First-principles data

HISS run on HfO2 (space group Pca21), Ta on Hf's site, net spin 1 μB at charge -4 and 0 μB at charge -5 (remark: an unsure charge correction; such values missed their lab check) finished: vertical electron photoionization energy of the defect in charge state -5 = 1.27 eV, vertical transition energy for radiative hole capture, initial charge state -5 = 5.69 eV